CsAgAu₂Se₂ (C2/m, #12), +1.6% (001) biaxial strain / LDA (remark: doubtful) / effective mass of electrons: 0.35 m_e
AgAuZnSiS4 (I-4) / HSE06 / effective mass of electrons: 0.21 m_e
C₃₄H₂₂S₄ (C2/m, #12), at 1 gigapascals / SCC-DFTB+LJ (tight binding) (remark: doubtful) / effective mass of electrons: 5.32 m_e
MnC18N5H16O4 (P-1), +4.5% uniaxial strain along [001] / r²SCAN+rVV10 (remark: doubtful) / effective mass of electrons: 3.02 m_e